Computed values

ordered Mg0.5Zn0.5Te (space group P-31m) | SevenNet-l3i5 (machine-learned potential) (remark: doubtful: the cell and its end members may not have kept one structure) | mixing enthalpy with respect to P63/mmc MgTe and P63/mmc ZnTe 11.42 meV per atom